Calculated properties

[PBEsol] tetragonal BCFeHf in No. 129 (remark: not the ground state): M_orb for the most magnetic atomic species = 0.045 Bohr magnetons, polycrystalline Poisson's ratio ν (Hill average) = 0.281, polycrystalline longitudinal sound velocity = 6.380 km/s, polycrystalline shear wave velocity = 3.520 km/s, elastic Debye temperature θD = 536.8 K
[WC] tetragonal CuGa2Mn in No. 123: M_orb for the most magnetic atomic species = 0.029 Bohr magnetons